Within r2SCAN ΔSCF on r2SCAN+rVV10 geometries, a C atom (in a molecule with no bond to the surface; bonded to H and 2 C; one of 5 alike) of intact adsorbed benzaldehyde on H-covered Ru(0001) (θ = 1 ML, fcc sites) (coverage 0.99 × 10¹⁴ cm⁻²) (remark: its lab check passed, but had no case like this; a charge-transfer final state, so the main line may lie higher) is found to have an E$_B$(C 1s) (E$_F$ = 0, calibrated to one experimental line) of 284.06 eV.
Within HSE06 ΔSCF on r2SCAN+rVV10 geometries, a C atom (in C2H5; bonded to 2 H and C, and to Ge of the surface) of reacted AlEt3 (split into C4H10Al (on Ge) and C2H5 (on Ge)) on bare Ge(100), with buckled dimers (p(2×2)) (coverage 0.78 per nm²) (remark: its lab check passed, but had no case like this; other products may be lower) is found to have a C 1s binding energy (referenced to the vacuum level of the adsorbate-free surface, calibrated to one measured line) of 288.63 eV.
A C atom (in C5H7O2; bonded to H and 2 C) of the adsorbed product of the step Cu(acac)2 → Cu(acac)* + acac* on clean (111) surface of aluminum (coverage 0.91 × 10¹⁴ cm⁻²) was studied in PBEsol ΔSCF on r2SCAN+rVV10 geometries (remark: its lab check passed, but had no case like this; the product may have lower forms), where its E$_B$(C 1s) (E$_F$ = 0, calibrated to one experimental line) equals 284.37 eV.
Within HSE06 ΔSCF on r2SCAN+rVV10 geometries, a C atom (bonded to 2 O, and to O of the surface) of intact adsorbed CO2 on hydroxyl-terminated wurtzite ZnO(0001) with bridging OH at a surface density of 5.6 nm⁻² (coverage 0.92 × 10¹⁴ cm⁻²) (remark: the slab has an unscreened polarization field; the slab's own field lowers the top's lines by roughly 0.2 eV against the substrate's; a bond of the surface opens; less sure, as electrons probably drifted into a level that the hole pulls down) is found to have a C 1s binding energy (referenced to the vacuum level of the adsorbate-free surface, calibrated to one measured line) of 292.43 eV.
Within HSE06 ΔSCF on r2SCAN+rVV10 geometries, a C atom (bonded to 3 H and N) of intact adsorbed HNEtMe on am-HfO$_2$ with a surface OH concentration of 6.7 per nm² (coverage 0.84 × 10¹⁴ cm⁻²) (remark: its lab check passed, but had no case like this; one small patch, and a learned potential made the glass) is found to have a C 1s binding energy (referenced to the vacuum level of the adsorbate-free surface, calibrated to one measured line) of 290.50 eV.
Within HSE06 ΔSCF on r2SCAN+rVV10 geometries, a C atom (bonded to 3 H and N; one of 6 alike) of intact adsorbed Al(NMe2)3 on bare α-Al2O3(0001) (coverage 0.73 per nm²) (remark: its lab check passed, but had no case like this; partly dissociated, with a bond stretched by over 18%) is found to have a C 1s binding energy (referenced to the vacuum level of the adsorbate-free surface, calibrated to one measured line) of 290.62 eV.
A C atom (bonded to 3 H and In; one of 3 alike) of intact adsorbed InMe3 on bare, unpassivated (101) surface of the anatase polymorph of TiO$_2$ (coverage 0.86 × 10¹⁴ cm⁻²) was studied in PBEsol ΔSCF on r2SCAN+rVV10 geometries (remark: its lab check passed, but had no case like this), where its C 1s binding energy (referenced to the vacuum level of the adsorbate-free surface, calibrated to one measured line) equals 288.39 eV.
A C atom (in C5CrO5; bonded to O and Cr; C-O 1.15 Å, C-Cr 1.83 Å) of the adsorbed product of the step Cr(CO)6 → Cr(CO)5* + CO on α-cristobalite SiO2(101) with 4.9 single silanols per nm² (coverage 0.61 per nm²) was studied in HSE06 ΔSCF on r2SCAN+rVV10 geometries (remark: its lab check passed, but had no case like this; the product may have lower forms; less sure, as electrons probably drifted into a level that the hole pulls down), where its C 1s binding energy (referenced to the vacuum level of the adsorbate-free surface, calibrated to one measured line) equals 292.32 eV.